| formula | case | theory | remark | ground-state Si partial charge from intrinsic atomic orbitals [e] |
|---|---|---|---|---|
| SiO2 on (001)-oriented Si with 1.5% compressive biaxial strain applied | Si atom (bonded to 1 O at 1.62 Å and 3 Si at 2.30 to 2.31 Å; bonded to the added O; 7.4 Å into the Si from the interface) at interstitial O (charge 0; 8.1 Å into the Si from the interface) in a stack | HSE06 hybrid DFT | one small model of the interface | 0.55 |